Simulation summary

1. ZrPtAg in No. 107, lattice parameters set to TiPtAg values: MACE-MPA-0 (machine-learned potential) frequency of the lowest Γ-point optical mode (negative values denote imaginary frequencies) 152.5 1/cm
2. Sr3CaH8 in No. 139: HSE12s cell volume per atom 15.7 Å3/atom
3. AlInGa4P2Sb4 in No. 8: HSE06 N(E) within ~0.4 eV of EF 0.040 states/eV per atom, mixing energy relative to InGa2PSb2 and AlGa2PSb2 in the P3m1 structure 0.464 meV atom⁻¹
4. Sn5Ge4Si3 in No. 8: r2SCAN formation enthalpy 0.15 eV per atom